Within r2SCAN, CaPdSi3 [I4mm] is found to have an interband ε_2 at 0.5 eV of 53, an interband ε_2 at 0.75 eV of 63, an interband ε_2 at 1 eV of 43, an interband ε_2 at 1.25 eV of 26, an interband ε_2 at 1.5 eV of 14 and an interband ε_2 at 2 eV of 13.

Within r2SCAN, Ga4Pd3PtY2 [P-4m2] is found to have an interband ε_2 at 3 eV of 6.7 and an interband ε_2 at 5 eV of 6.6.